Calculations on the abstraction Al(CH₃CH(CH₃)O)(CH₃)₂ + CF₃ → Al(CH₃C(CH₃)O)(CH₃)₂ + CHF₃ in the gas phase with ωB97M-V//ωB97X-D3(BJ) (remark: this method missed its lab check on activation energies) yield an activation enthalpy at 298 K (from separated reactants, doublet path) of 0.6 kJ/mol.

Calculations on the homogeneous gas-phase protolytic reaction between Rh(CH₂CHCH₂)(CO)₂ and CH₃CH₂OH producing Rh(CH₃CH₂O)(CO)₂ and CH₃CHCH₂ with PW6B95-D3(BJ)//ωB97X-D3(BJ) (remark: the same calculation in ωB97M-V missed its lab check on activation energies; the saddle lies below the separated products) yield an activation enthalpy at 298 K (from separated reactants, singlet path) of 59.1 kJ/mol.

With PBE0-D3(BJ)//ωB97X-D3(BJ), we obtain for the homogeneous gas-phase protolytic reaction between WOCl₄ and CH₃SH producing WO(CH₃S)Cl₃ and HCl (remark: the same calculation in ωB97M-V missed its lab check on activation energies; the saddle lies below the separated products) an activation enthalpy at 298 K (from separated reactants, singlet path) of 2.0 kJ/mol.

Calculations on the metathesis reaction RuOF₄ + Al(C₂H₅)₃ → RuO(C₂H₅)F₃ + Al(C₂H₅)₂F in the gas phase with r2SCAN-D4//ωB97X-D3(BJ) (ωB97X-V for some structures) (remark: not checked against measurements) yield an activation enthalpy at 298 K (from separated reactants, singlet path) of -80.1 kJ/mol.

With PW6B95-D3(BJ)//ωB97X-D3(BJ), we obtain for the gas-phase reaction of PtCl₂(CO)₂ with H₂S giving the oxidative-addition product PtH(SH)Cl₂(CO)₂ (remark: the same calculation in ωB97M-V missed its lab check on activation energies) an activation enthalpy at 298 K (from separated reactants, singlet path) of 158.4 kJ/mol.

Calculations on the gas-phase exchange SiH(N(CH₃)₂)3 + SiH₂Cl₂ = SiCl(N(CH₃)₂)3 + SiH₃Cl with PW6B95-D3(BJ)//ωB97X-D3(BJ) (remark: not checked against measurements; part of the path wasn't followed, so the barrier may be higher) yield an activation enthalpy at 298 K (from separated reactants, singlet path) of 106.5 kJ/mol.

Calculations on the vapor-phase protolysis SiF(CH₃)₂(N(CH₃)₂) + HF → SiF₂(CH₃)(N(CH₃)₂) + CH₄ with CCSD(T)//ωB97X-D3(BJ) (remark: the same calculation in ωB97M-V missed its lab check on activation energies) yield an activation enthalpy at 298 K (from separated reactants, singlet path) of 130.7 kJ/mol.

Calculations on the gas-phase protolysis TaBr4I + HI → TaBr3I2 + HBr with ωB97M-V//ωB97X-D3(BJ) (remark: this method missed its lab check on activation energies) yield an activation enthalpy at 298 K (from separated reactants, singlet path) of 27.4 kJ/mol.

Calculations on Hf(N(CH₃)₂)4 + Si₂H₆ → Hf(N(CH₃)₂)3(SiH₃) + SiH₃N(CH₃)₂ (silylation, gas phase) with r2SCAN-D4//ωB97X-D3(BJ) (remark: not checked against measurements) yield an activation enthalpy at 298 K (from separated reactants, singlet path) of 47.3 kJ/mol.

Calculations on the gas-phase protolysis Ti(CH3)Cl3 + N2H4 → Ti(NH2NH)(CH3)Cl2 + HCl with CCSD(T)//ωB97X-D3(BJ) (remark: the same calculation in ωB97M-V missed its lab check on activation energies; the saddle lies below the separated products; its basis overbinds saddles with such heavy atoms, so the barrier is probably too low) yield an activation enthalpy at 298 K (from separated reactants, singlet path) of 5.7 kJ/mol.

Calculations on the gas-phase silylation Hf(N(CH3)2)3Cp + Si2H6 → Hf(N(CH3)2)2(SiH3)Cp + SiH3N(CH3)2 with PW6B95-D3(BJ)//ωB97X-D3(BJ) (remark: not checked against measurements) yield an activation enthalpy at 298 K (from separated reactants, singlet path) of 53.1 kJ/mol.

With ωB97M-V//ωB97X-D3(BJ), we obtain for the gas-phase ligand exchange MoF6 + GeH4 → MoHF5 + GeH3F (remark: not checked against measurements) an activation enthalpy at 298 K (from separated reactants, singlet path) of 111.0 kJ/mol.

With ωB97M-V//ωB97X-D3(BJ), we obtain for the gas-phase ligand exchange CpNi(allyl) + SiCl(CH₃)₃ → CpNiCl + Si(CH₂CHCH₂)(CH₃)₃ (remark: not checked against measurements) an activation enthalpy at 298 K (from separated reactants, triplet path) of 142.4 kJ/mol.

With PW6B95-D3(BJ)//ωB97X-D3(BJ), we obtain for the gas-phase reaction of Mo(C₆H₆)(CO)₂ with SiH₂Cl₂ giving the oxidative-addition product Mo(SiH₂Cl)(C₆H₆)Cl(CO)₂ (remark: the same calculation in ωB97M-V missed its lab check on activation energies; part of the path wasn't followed, so the barrier may be higher) an activation enthalpy at 298 K (from separated reactants, singlet path) of -56.3 kJ/mol.

Calculations on the metathesis reaction Ta(CH₃)₃Cl₂ + GeH₄ → TaH(CH₃)₂Cl₂ + GeH₃CH₃ in the gas phase with PBE0-D3(BJ)//ωB97X-D3(BJ) (remark: not checked against measurements) yield an activation enthalpy at 298 K (from separated reactants, singlet path) of 133.4 kJ/mol.

With PBE0-D3(BJ)//ωB97X-D3(BJ), we obtain for the gas-phase silylation Ta(CH3O)5 + SiH4 → Ta(CH3O)4(SiH3) + CH3OH (remark: not checked against measurements; the saddle lies below the separated products) an activation enthalpy at 298 K (from separated reactants, singlet path) of 111.5 kJ/mol.

With PW6B95-D3(BJ)//ωB97X-D3(BJ), we obtain for the gas-phase protolysis PtF6 + HCOOH → Pt(HCOO)F5 + HF (remark: the same calculation in ωB97M-V missed its lab check on activation energies; strong spin-orbit coupling is left out) an activation enthalpy at 298 K (from separated reactants, triplet path) of 0.2 kJ/mol.

Calculations on the homogeneous gas-phase protolytic reaction between Nb(CH₃)₃Cl₂ and HI producing Nb(CH₃)₃ClI and HCl with ωB97M-V//ωB97X-D3(BJ) (remark: this method missed its lab check on activation energies) yield an activation enthalpy at 298 K (from separated reactants, singlet path) of 55.7 kJ/mol.